| crystal | symmetry | system | functional | remark | total spin moment m_s of the cell [Bohr magnetons] |
|---|---|---|---|---|---|
| Na₂CaOF₂ | P4/mmm, tetragonal | neutral Na monovacancy (V_Na), cell size N_atoms = 24 | PBEsol | doubtful | 1 |